First-principles data

Q: What does r2SCAN meta-GGA give for orthorhombic Cr2Ru3Ir3 in #69 (remark: doubtful)?
A: The average distance from Ru to its 12 nearest neighbors is 2.683 Å.